r²SCAN run on SiO2 (silicon dioxide) in Imma, neutral O vacancy (VO) (site 2 of 3), 36-atom cell, O-rich (remark: doubtful: it includes the strain energy of another functional's geometry) finished: formation energy E_f = 6.14 eV
r²SCAN run on SnGeSi4 in P-1, neutral Sn vacancy (VSn), 36-atom cell, from the pure elements (remark: doubtful: it includes the strain energy of another functional's geometry) finished: formation energy E_f = 3.66 eV